First-principles data

With r2SCAN, we obtain for Mg16Al12Ge (R3m) an E<sub>form</sub> of 0.00 eV per atom. Calculations on HgZrTeO<sub>6</sub> (P-31c) with r2SCAN yield an E<sub>form</sub> of -1.73 eV per atom. With r2SCAN, we obtain for Sr<sub>2</sub>Pd<sub>4</sub>Bi<sub>3</sub>As (P-4m2) an E<sub>form</sub> of -0.65 eV per atom. Calculations on C<sub>12</sub>H<sub>16</sub>GaNO<sub>5</sub>W (P-1) with r²SCAN+rVV10 yield an E<sub>form</sub> of -0.29 eV per atom.